{"formula": "gaseous HCOF⁺", "case": "doublet, cation of: formyl fluoride", "xc": "ωB97X-D3(BJ)", "zero-point vibrational energy (ZPVE) [eV]": 0.537}
{"formula": "oxygen vacancy near the a-HfO2/a-InGa3Zn2O8 interface", "case": "5.8 Å into the amorphous HfO2 from interface 1, total charge +1, reaction: H in the O vacancy → the vacancy + H on a nearby anion", "xc": "r2SCAN + transition-state theory with a kT/h prefactor", "remark": "one path at one site in one model; may include a change elsewhere in the stack; a lower spin state wasn't relaxed; not checked against measurements", "log10 k_f (k_f in s⁻¹, ZPE-corrected) at 125 °C": -18.8, "log10 k_f (k_f in s⁻¹, ZPE-corrected) at 400 °C": -5.6}
{"formula": "non-crystalline In-Ga oxide of metal composition In:Ga = 2:1", "case": "O atom (bonded to 1 In and 2 Ga at 1.83 to 2.17 Å), quenched sample no. 1, free of defects", "xc": "r2SCAN", "remark": "such values missed their lab check; a learned potential made the glass", "¹⁷O quadrupolar coupling constant C_Q [MHz]": 5.87, "electric field gradient asymmetry parameter": 0.66}
{"formula": "α-quartz O2Si", "sg": "P3221", "case": "(O_i–O_i) defect complex, charge -1, spin 1/2, about C1 symmetry, nucleus: O with 1 O at 1.31 Å and 1 Si at 1.97 Å, part of the defect, 1.31 Å from the atom with the most spin", "xc": "r2SCAN on HSE06 geometries", "remark": "in a test radical the isotropic part was over 25% off the all-electron value", "¹⁷O hyperfine coupling (A_xx + A_yy + A_zz)/3 [MHz]": -59.3, "¹⁷O axial hyperfine parameter b with A∥ = a + 2b [MHz]": -78.1}